DFT results

Crystal	Space group	Functional	Elastic shear modulus [GPa]	Young's modulus [GPa]
Ta3HfC2	P-3m1	r2SCAN meta-GGA	95	252